Crystal; Case; Functional; Remark; Result
O in-diffusion saddle point for the mixed Al–Ir termination of IrAl(110); O overlayer of areal density 9.8 nm⁻² (5 atoms per cell), most weakly held atom between its optimal sites on the surface and no more than 2.15 Å beneath it, remainder left adsorbed; rev-vdW-DF2; the saddle leads to a state with another adatom moved; "height of O above the clean surface's top atoms 0.27 Å; distance from O to the nearest Al 1.80 Å; distance from O to the nearest Ir 1.97 Å; distance from O to the nearest other O of the layer 2.35 Å; Bader charge of O -1.32 e"
Mo/Si-terminated tetragonal MoSi2(110) with one Mo atom at 2.3 Å depth replaced by O; off-site relaxation of O; rev-vdW-DF2; -; "height of O above the clean surface's top atoms -2.56 Å; displacement of O from the lattice site 1.27 Å; distance from O to the nearest Si 1.71 Å; Bader charge of O -1.67 e; largest displacement of a host atom 0.36 Å"
oxygen interstitial in the subsurface region of Ru(10-10); 1.4 O nm⁻², minimum-energy subsurface site no deeper than 2.15 Å; rev-vdW-DF2; -; "height of O above the clean surface's top atoms -1.04 Å; distance from O to the nearest Ru 1.92 Å; Bader charge of O -0.92 e"
O substituting for one Si atom at a depth of 1.9 Å in Si-terminated TaSi2(10-12); off-site relaxation of O; rev-vdW-DF2; -; "height of O above the clean surface's top atoms -0.25 Å; displacement of O from the lattice site 1.89 Å; distance from O to the nearest Si 1.79 Å; distance from O to the nearest Ta 1.99 Å; Bader charge of O -1.38 e; largest displacement of a host atom 0.29 Å"
substitutional O at a top-layer Al site of the Al/Rh-terminated RhAl(110) surface; off-site relaxation of O; rev-vdW-DF2; metastable, as the impurity lies lower away from the site; "height of O above the clean surface's top atoms 0.62 Å; displacement of O from the lattice site 1.65 Å; distance from O to the nearest Al 1.75 Å; Bader charge of O -1.19 e; largest displacement of a host atom 0.21 Å"
single O dopant replacing a host atom 1.8 Å under the Ir(100) surface; off-site relaxation of O; rev-vdW-DF2; "the real surface reconstructs, unlike this one; metastable, as the impurity lies over 1 eV lower away from the site"; "height of O above the clean surface's top atoms -2.50 Å; displacement of O from the lattice site 1.20 Å; distance from O to the nearest Ir 2.00 Å; Bader charge of O -0.76 e; largest displacement of a host atom 0.21 Å"
the transition state for diffusion of O into the Si-terminated tetragonal WSi2(112) surface; the most weakly bound atom of an adsorbed layer of 9.7 O atoms/nm² (8 per cell), with the others left on the surface, between its most stable site on the surface and that up to 2.15 Å deep; rev-vdW-DF2; the layer reconstructs the surface, and other reconstructions may be lower; "height of O above the clean surface's top atoms -0.16 Å; distance from O to the nearest Si 1.82 Å; distance from O to the nearest W 2.24 Å; distance from O to the nearest other O of the layer 2.59 Å; Bader charge of O -1.58 e"
O substituting for one Mo atom at a depth of 1.5 Å in Si-terminated Mo3Si(110); off-site relaxation of O; rev-vdW-DF2; metastable, as the impurity lies lower away from the site; "height of O above the clean surface's top atoms -0.06 Å; displacement of O from the lattice site 1.84 Å; distance from O to the nearest Si 1.74 Å; distance from O to the nearest Mo 2.02 Å; Bader charge of O -1.33 e; largest displacement of a host atom 0.37 Å"
O in place of one Ti atom 1.3 Å below the Si-terminated C49-TiSi2(021) surface; axes a < c < b, O relaxes off the site; rev-vdW-DF2; the real surface would probably be partly covered by its own adatoms; "height of O above the clean surface's top atoms 0.32 Å; displacement of O from the lattice site 2.28 Å; distance from O to the nearest Si 1.76 Å; distance from O to the nearest Ti 2.17 Å; Bader charge of O -1.56 e; largest displacement of a host atom 0.20 Å"
the transition state for diffusion of O into the Al/Sc-terminated Al3Sc(111) surface; the most weakly bound atom of an adsorbed layer of 4.6 O atoms/nm² (4 per cell), with the others left on the surface, between its most stable site up to 2.15 Å deep and that 2.15 to 4.3 Å deep; rev-vdW-DF2; -; "height of O above the clean surface's top atoms -2.63 Å; distance from O to the nearest Al 1.80 Å; distance from O to the nearest Sc 2.13 Å; distance from O to the nearest other O of the layer 4.34 Å; Bader charge of O -1.75 e"
O substituting for one Si atom at a depth of 5.1 Å in Si-terminated PtSi(011); lattice constants ordered b < a < c, oxygen displaced from the site upon relaxation; rev-vdW-DF2; -; "height of O above the clean surface's top atoms -4.18 Å; displacement of O from the lattice site 1.26 Å; distance from O to the nearest Si 1.67 Å; Bader charge of O -1.23 e; largest displacement of a host atom 0.22 Å"
O at a subsurface interstitial site of Al-terminated Al3Ti(110); weakest-bound of 7 O_ads per cell (10.0 nm⁻²) taken to its lowest-energy O_sub site ≤ 2.15 Å deep, the rest remaining O_ads; rev-vdW-DF2; "the layer reconstructs the surface, and other reconstructions may be lower; metastable, as a structure with another adatom moved lies lower"; "height of O above the clean surface's top atoms -0.79 Å; distance from O to the nearest Al 1.87 Å; distance from O to the nearest Ti 2.15 Å; distance from O to the nearest other O of the layer 2.71 Å; Bader charge of O -1.69 e"
O substituting for one Si atom at a depth of 0.3 Å in Ni/Si-terminated NiSi(111); lattice constants ordered b < a < c, oxygen displaced from the site upon relaxation; rev-vdW-DF2; -; "height of O above the clean surface's top atoms 0.48 Å; displacement of O from the lattice site 2.34 Å; distance from O to the nearest Si 1.72 Å; Bader charge of O -1.53 e; largest displacement of a host atom 0.31 Å"
subsurface interstitial O under the Si-terminated MnP-type RhSi(011) surface; axes b < a < c, 1.3 O atoms/nm², most stable site up to 2.15 Å deep; rev-vdW-DF2; -; "height of O above the clean surface's top atoms -2.11 Å; distance from O to the nearest Si 1.71 Å; distance from O to the nearest Rh 2.04 Å; Bader charge of O -1.51 e"
subsurface interstitial O under the Ni-terminated δ-Ni2Si(100) surface; axes b < a < c, the most weakly bound atom of an adsorbed layer of 5.7 O atoms/nm² (3 per cell), with the others left on the surface, most stable site 2.15 to 4.3 Å deep; rev-vdW-DF2; -; "height of O above the clean surface's top atoms -4.47 Å; distance from O to the nearest Si 1.75 Å; distance from O to the nearest Ni 2.07 Å; distance from O to the nearest other O of the layer 5.58 Å; Bader charge of O -1.54 e"
the transition state for diffusion of O into the Al-terminated θ-CuAl2(001) surface; 1.4 O atoms/nm², between its most stable site on the surface and that up to 2.15 Å deep; rev-vdW-DF2; -; "height of O above the clean surface's top atoms -0.66 Å; distance from O to the nearest Al 1.82 Å; Bader charge of O -1.76 e"
transition state of oxygen in-diffusion at the (110) surface of rhodium; 1.6 O atoms per nm², between the lowest-energy site up to 2.15 Å below the surface and the lowest-energy site 2.15–4.3 Å below it; rev-vdW-DF2; -; "height of O above the clean surface's top atoms -3.04 Å; distance from O to the nearest Rh 1.93 Å; Bader charge of O -0.83 e"
the transition state for diffusion of O into the Ru/Si-terminated CsCl-type RuSi(110) surface; 1.4 O atoms/nm², between its most stable site on the surface and that up to 2.15 Å deep; rev-vdW-DF2; -; "height of O above the clean surface's top atoms -1.05 Å; distance from O to the nearest Si 1.78 Å; distance from O to the nearest Ru 2.06 Å; Bader charge of O -1.44 e"
transition state of oxygen in-diffusion at the (111) surface of copper; 2.0 O atoms per nm², between the lowest-energy site up to 2.15 Å below the surface and the lowest-energy site 2.15–4.3 Å below it; rev-vdW-DF2; -; "height of O above the clean surface's top atoms -1.94 Å; distance from O to the nearest Cu 1.81 Å; Bader charge of O -1.01 e"
the transition state for diffusion of O into the Si-terminated NiSi2(111) surface; the most weakly bound atom of an adsorbed layer of 5.9 O atoms/nm² (3 per cell), with the others left on the surface, between its most stable site on the surface and that up to 2.58 Å deep; rev-vdW-DF2; "the layer reconstructs the surface, and other reconstructions may be lower; the saddle leads to a state with a displaced host atom"; "height of O above the clean surface's top atoms -0.22 Å; distance from O to the nearest Si 1.72 Å; distance from O to the nearest Ni 2.02 Å; distance from O to the nearest other O of the layer 2.69 Å; Bader charge of O -1.54 e"
O substituting for one Ru atom at a depth of 4.3 Å in Al-terminated RuAl(100); off-site relaxation of O; rev-vdW-DF2; -; "height of O above the clean surface's top atoms -5.11 Å; displacement of O from the lattice site 1.12 Å; distance from O to the nearest Al 1.86 Å; Bader charge of O -1.42 e; largest displacement of a host atom 0.08 Å"